According to LAK on r2SCAN geometries, an H on metal at an O vacancy holding one H (charge -1; with two electrons trapped on metals) in a-InGaZnO4 model prepared by cooling at 270 K/ps (remark: such values missed their lab check, which had only other elements; a learned potential made the glass; most sites may ionize in a larger cell; some sites aren't minima in HSE06; some sites include a lasting rearrangement of the glass; most sites are probably less stable than at charge +1) has a mean absolute value of C_Q(H-2) over the 3 sites bonded to 2 Zn of 0.071 MHz.

According to HSE06 on r2SCAN geometries, an H on metal at an O vacancy holding one H (charge -1; with two electrons trapped on metals) in amorphous In-Ga-Zn oxide (In:Ga:Zn = 2:1:1) (remark: such values missed their lab check, which had only other elements; a learned potential made the glass; most sites may ionize in a larger cell; some sites aren't minima in HSE06; some sites include a lasting rearrangement of the glass; most sites are probably less stable than at charge +1) has a mean magnitude of the ²H quadrupolar coupling constant C_Q over 34 sites of 0.061 MHz, a minimum magnitude of the ²H quadrupolar coupling constant C_Q over 34 sites of 0.026 MHz, a largest absolute ²H quadrupole coupling constant C_Q among 34 sites of 0.096 MHz, a SD (1σ) of abs(C_Q) for ²H over 34 sites of 0.019 MHz, a mean absolute value of C_Q(H-2) over the 3 sites bonded to 1 In of 0.057 MHz and a mean absolute value of C_Q(H-2) over the 5 sites bonded to 2 In of 0.053 MHz.

According to HSE06 on r2SCAN geometries, an H on metal at an O vacancy holding one H (charge -1; with two electrons trapped on metals) in a-In–Ga–Zn–O with cation ratio In:Ga:Zn = 1:4:1 (remark: such values missed their lab check, which had only other elements; a learned potential made the glass; some sites may ionize in a larger cell; some sites include a lasting rearrangement of the glass; most sites are probably less stable than at charge +1) has an average of abs(C_Q) for hydrogen-2 over the 5 sites where it is bound to 1 Ga and 1 Zn of 0.071 MHz.

At the LAK on r2SCAN geometries level, an H on metal at interstitial H (charge -1) in non-crystalline In-Ga oxide of metal composition In:Ga = 3:1 (remark: such values missed their lab check, which had only other elements; a learned potential made the glass; some sites may ionize in a larger cell; some sites aren't minima in HSE06; some sites include a lasting rearrangement of the glass; most sites probably have a lower form) shows a mean magnitude of the ²H quadrupolar coupling constant C_Q over 34 sites of 0.063 MHz, a minimum magnitude of the ²H quadrupolar coupling constant C_Q over 34 sites of 0.023 MHz, a largest absolute ²H quadrupole coupling constant C_Q among 34 sites of 0.114 MHz, a SD (1σ) of abs(C_Q) for ²H over 34 sites of 0.019 MHz, a mean absolute value of C_Q(H-2) over the 21 sites bonded to 2 In of 0.061 MHz and an average of abs(C_Q) for hydrogen-2 over the 7 sites where it is bound to 1 In and 1 Ga of 0.072 MHz.

According to LAK on r2SCAN geometries, a hydroxyl's H at an O vacancy holding two H (charge +2) in amorphous Ga-Zn oxide (Ga:Zn = 5:1) (remark: such values missed their lab check, which had only other elements; a learned potential made the glass) has a mean magnitude of the ²H quadrupolar coupling constant C_Q over 8 sites of 0.209 MHz, a minimum magnitude of the ²H quadrupolar coupling constant C_Q over 8 sites of 0.070 MHz, a largest absolute ²H quadrupole coupling constant C_Q among 8 sites of 0.275 MHz and a SD (1σ) of abs(C_Q) for ²H over 8 sites of 0.069 MHz.

According to LAK on r2SCAN geometries, a hydroxyl's H at interstitial H (charge -1; with two electrons trapped on metals) in a-In–Ga–Zn–O with cation ratio In:Ga:Zn = 2:2:1 (remark: such values missed their lab check, which had only other elements; a learned potential made the glass; some sites may ionize in a larger cell; some sites aren't minima in HSE06; some sites include a lasting rearrangement of the glass; most sites are probably less stable than at charge +1) has a mean magnitude of the ²H quadrupolar coupling constant C_Q over 33 sites of 0.236 MHz, a minimum magnitude of the ²H quadrupolar coupling constant C_Q over 33 sites of 0.110 MHz, a largest absolute ²H quadrupole coupling constant C_Q among 33 sites of 0.311 MHz, a SD (1σ) of abs(C_Q) for ²H over 33 sites of 0.044 MHz and a mean abs(C_Q) of ²H over 5 sites where the attached O is coordinated by 2 In of 0.252 MHz.

At the r²SCAN level, an H on metal at interstitial H (charge -1) in a-In–Ga–Zn–O with cation ratio In:Ga:Zn = 2:1:2 (remark: such values missed their lab check, which had only other elements; a learned potential made the glass; some sites aren't minima in HSE06; some sites include a lasting rearrangement of the glass; most sites probably have a lower form) shows a mean magnitude of the ²H quadrupolar coupling constant C_Q over 28 sites of 0.057 MHz, a minimum magnitude of the ²H quadrupolar coupling constant C_Q over 28 sites of 0.036 MHz, a largest absolute ²H quadrupole coupling constant C_Q among 28 sites of 0.085 MHz, a SD (1σ) of abs(C_Q) for ²H over 28 sites of 0.015 MHz, a mean absolute value of C_Q(H-2) over the 3 sites bonded to 2 Ga of 0.068 MHz and a mean absolute value of C_Q(H-2) over the 5 sites bonded to 2 In of 0.046 MHz.